Ga2BiSbSe3Te3, 2D slab
functional: PBEsol
remark: doubtful
EA: 4.7 eV

orthorhombic Al4As3Sb (Amm2)
functional: PBEsol
remark: doubtful: it includes the strain energy of another functional's geometry
enthalpy of formation: -0.3 eV atom⁻¹

monoclinic TiPt2PdSi4 (Pm), (001) in-plane biaxial strain of -3%
functional: PET-OMat-S (machine-learned potential)
energy relative to the unstrained structure: 18.45 meV per atom
average in-plane stress (tensile positive): -6.646 GPa

HgMgSe2 (P3m1), P3m1 order with 38% unlike pairs
functional: r2SCAN
enthalpy of formation: -0.8 eV atom⁻¹